First-principles data

Task: estimate the DFT-PBEsol result for Cu6AlAg (space group Cmmm) (remark: doubtful: it relaxed to a cell whose proportions differ from the given one's by over 8%).
Answer: N(E) within ~0.4 eV of EF 0.276 states/eV per atom and mixing energy relative to Cu₃Al and Cu₃Ag in the Immm structure 2.982 meV/atom

Q: What does hybrid DFT (HSE06) give for VPd3 (space group Pm-3m) (remark: not the ground state)?
A: The N(E) within ~0.4 eV of EF is 0.476 states/eV per atom, the electron spin polarization in an energy window around EF is 16.55 % and the largest on-site spin moment is 2.038 μ_B.

Q: What does r²SCAN+SOC give for a neutral Pd monovacancy (VPd) (8-fold site) in Ti₃Pd₄ (space group R3̄, no. 148) (28-atom cell)?
A: The N(E) within ~0.4 eV of EF is 0.954 states/eV per atom.

Q: What does DFT (r2SCAN) give for a Fe dopant on a Co site (FeCo) in CoNi₃B₂ (space group Fmm2, no. 42) (16.7% Fe)?
A: The N(E) within ~0.4 eV of EF is 0.682 states/eV per atom, the electron spin polarization in an energy window around EF is -29.38 %, the total spin moment ms of the cell is 10.31 μ_B and the largest on-site spin moment is 2.619 μ_B.